Computed values

According to r2SCAN-D4//ωB97X-D3(BJ), gaseous Pt(OH)(acac) (name: (acetylacetonato)(hydroxo)platinum) (remark: not checked against measurements) has an IE_v of 7.84 eV, an adiabatic ionization potential of 7.50 eV, an electron affinity (vertical) of 1.05 eV, an adiabatic electron affinity (AEA) of 1.52 eV and a negative-ion vertical detachment energy of 2.15 eV.
At the PBE0-D3(BJ)//ωB97X-D3(BJ) level, gaseous PMe2(tBu) (name: (tert-butyl)dimethylphosphine) shows an IE_v of 8.02 eV.
At the CCSD(T)//ωB97X-D3(BJ) level, gaseous Ta(NEt)Cl3 (name: trichloro(ethylimido)tantalum) (remark: not checked against measurements) shows an IE_v of 10.02 eV, an adiabatic ionization potential of 9.44 eV, an electron affinity (vertical) of 0.63 eV, an adiabatic electron affinity (AEA) of 1.11 eV and a negative-ion vertical detachment energy of 1.64 eV.
At the CCSD(T)//ωB97X-D3(BJ) level, gaseous InMe2(NMe3) (name: dimethyl(trimethylamine)indium) (remark: not checked against measurements) shows an IE_v of 5.88 eV, an adiabatic ionization potential of 4.93 eV, an electron affinity (vertical) of 0.34 eV, an adiabatic electron affinity (AEA) of 0.85 eV and a negative-ion vertical detachment energy of 1.28 eV.
According to CCSD(T)//ωB97X-D3(BJ), gaseous [MgBr2]2 (name: magnesium dibromide dimer) has an IE_v of 10.48 eV.
At the CCSD(T)//ωB97X-D3(BJ) level, gaseous Mo(C6H6)(CO) (name: (benzene)(carbonyl)molybdenum) (remark: not checked against measurements) shows an IE_v of 6.65 eV, an adiabatic ionization potential of 6.54 eV, an electron affinity (vertical) of 0.53 eV, an adiabatic electron affinity (AEA) of 0.80 eV and a negative-ion vertical detachment energy of 0.98 eV.
According to r2SCAN-D4//ωB97X-D3(BJ), gaseous Cu(OH)(iPr-amd) (name: (N,N'-diisopropylacetamidinato)(hydroxo)copper) (remark: not checked against measurements) has an IE_v of 7.21 eV, an adiabatic ionization potential of 7.00 eV and an anion VDE (rearranged anion structure) of 2.57 eV.
According to B2GP-PLYP-D3(BJ)//ωB97X-D3(BJ), gaseous Y(OEt)3 (name: triethoxoyttrium) (remark: not checked against measurements) has an IE_v of 9.39 eV, an adiabatic ionization potential of 8.59 eV, an electron affinity (vertical) of 0.23 eV, an adiabatic electron affinity (AEA) of 0.46 eV and a negative-ion vertical detachment energy of 0.67 eV.
At the CCSD(T)//ωB97X-D3(BJ) level, gaseous Ru(CO)3(NH3) (name: amminetricarbonylruthenium) (remark: not checked against measurements) shows an IE_v of 7.63 eV, an adiabatic ionization potential of 6.86 eV, an electron affinity (vertical) of 0.36 eV, an adiabatic electron affinity (AEA) of 0.64 eV and a negative-ion vertical detachment energy of 1.22 eV.
According to PBE0-D3(BJ)//ωB97X-D3(BJ), gaseous SbMe2(OiPr) (name: isopropoxodimethylantimony) (remark: not checked against measurements) has an IE_v of 8.36 eV and an adiabatic ionization potential of 7.86 eV.
According to B2GP-PLYP-D3(BJ)//ωB97X-D3(BJ), gaseous TiH(iPr)3 (name: hydridotriisopropyltitanium) (remark: not checked against measurements; spin-contaminated) has an IE_v of 8.44 eV.
According to r2SCAN-D4//ωB97X-D3(BJ), gaseous VH(NHMe)3 (name: hydridotris(methylamido)vanadium) (remark: not checked against measurements) has an IE_v of 6.67 eV, an adiabatic ionization potential of 6.05 eV, an adiabatic electron affinity (AEA) of 0.58 eV and a negative-ion vertical detachment energy of 1.07 eV.
According to r2SCAN-D4//ωB97X-D3(BJ), gaseous SePhCl (name: chloro(phenyl)selenium) (remark: not checked against measurements) has an IE_v of 8.39 eV, an adiabatic ionization potential of 7.90 eV, an electron affinity (vertical) of 0.77 eV, an adiabatic electron affinity (AEA) of 1.92 eV and a negative-ion vertical detachment energy of 3.03 eV.
At the CCSD(T)//ωB97X-D3(BJ) level, gaseous TiF4(OH2) (name: aquatetrafluorotitanium) (remark: not checked against measurements) shows an IE_v of 14.02 eV, an electron affinity (vertical) of 0.33 eV and an AEA to a weakly bound anionic complex of fragments of 1.62 eV.
At the r2SCAN-D4//ωB97X-D3(BJ) level, gaseous V(O)Et3 (name: triethyloxovanadium) (remark: not checked against measurements) shows an IE_v of 8.87 eV, an IE_ad (rearranged cation structure) of 6.61 eV, an electron affinity (vertical) of 0.45 eV, an adiabatic electron affinity (AEA) of 1.11 eV and a negative-ion vertical detachment energy of 1.50 eV.
At the B2GP-PLYP-D3(BJ)//ωB97X-D3(BJ) level, gaseous MoF5(NiPr2) (name: (diisopropylamido)pentafluoromolybdenum) (remark: not checked against measurements) shows an IE_v of 10.07 eV, an electron affinity (vertical) of 2.69 eV and an adiabatic electron affinity (AEA) of 3.14 eV.
At the B2GP-PLYP-D3(BJ)//ωB97X-D3(BJ) level, gaseous BMe3(NHMe2) (name: (dimethylamine)trimethylboron) (remark: not checked against measurements) shows an IE_v of 9.37 eV and an adiabatic ionization potential of 8.12 eV.
At the CCSD(T)//ωB97X-D3(BJ) level, gaseous TeH(NiPr2) (name: (diisopropylamido)hydridotellurium) (remark: not checked against measurements) shows an IE_v of 8.11 eV, an AEA to a weakly bound anionic complex of fragments of 0.78 eV and a vertical photodetachment energy of the anion (loosely associated fragments) of 2.32 eV.
At the PBE0-D3(BJ)//ωB97X-D3(BJ) level, gaseous RhOI2 (name: diiodooxorhodium) (remark: not checked against measurements; this method's vertical and adiabatic electronic energies are in an impossible order, so at least one is poor) shows an IE_v of 9.08 eV and an IE_ad (rearranged cation structure) of 9.40 eV.
According to CCSD(T)//ωB97X-D3(BJ), gaseous HfCl3(OAc) (name: (acetato)trichlorohafnium) (remark: not checked against measurements) has an IE_v of 11.42 eV, an adiabatic ionization potential of 10.47 eV, an electron affinity (vertical) of 0.28 eV, an adiabatic electron affinity (AEA) of 0.87 eV and a negative-ion vertical detachment energy of 2.33 eV.
According to B2GP-PLYP-D3(BJ)//ωB97X-D3(BJ), gaseous FeCpEt(CO)2 (name: dicarbonyl(cyclopentadienyl)(ethyl)iron) (remark: not checked against measurements; spin-contaminated) has an IE_v of 8.00 eV, an adiabatic ionization potential of 7.94 eV and a negative-ion vertical detachment energy of 0.56 eV.
At the CCSD(T)//ωB97X-D3(BJ) level, gaseous CoCl(CO)3 (name: tricarbonylchlorocobalt) (remark: not checked against measurements; a ground state's spin is unsure) shows an IE_v of 8.94 eV and an electron affinity (vertical) of 1.31 eV.
At the r2SCAN-D4//ωB97X-D3(BJ) level, gaseous GaCp3 (name: tris(cyclopentadienyl)gallium) (remark: not checked against measurements) shows an IE_v of 7.51 eV, an IE_ad (rearranged cation structure) of 7.35 eV, an adiabatic electron affinity (AEA) of 0.96 eV and a negative-ion vertical detachment energy of 1.84 eV.
According to B2GP-PLYP-D3(BJ)//ωB97X-D3(BJ), gaseous ScH(iPr)2 (name: hydridodiisopropylscandium) (remark: not checked against measurements) has an IE_v of 7.60 eV, an adiabatic ionization potential of 6.96 eV, an EA (adiabatic, to the rearranged anion) of 0.44 eV and an anion VDE (rearranged anion structure) of 0.81 eV.